DFT results

PBEsol gives TaNb2WO8 (P-1) (remark: doubtful: the cell and its end members may not have kept one structure) a mixing enthalpy with respect to C2/m Nb3WO8 and C2/m Ta3WO8 of -0.759 meV/atom.